DFT results

compound  symmetry  theory  CIE L*  a*  CIELAB b* (+ yellow, − blue)  C*$_{ab}$
MgGa6Al  P4/mmm  r2SCAN  90  0.00  -1  1
Tb$_4$Sb$_3$  I-43d, no. 220  r2SCAN+rVV10  66  4  -3  5
Ta$_6$WMo$_5$  Immm, no. 71  r2SCAN  76  3  1  3
LaPt2Ga2  I4/mmm  r2SCAN  76  5  10  11
ScZrCr4  I-4m2  r2SCAN  77  1  2  2
TaV$_2$Mo  P4/mmm, no. 123  r2SCAN  80  -3  1  3
PdSnSb  F-43m  r2SCAN  85  -2  5  6
LaCoRh$_2$B  P4/mmm, no. 123  r2SCAN  79  -2  6  6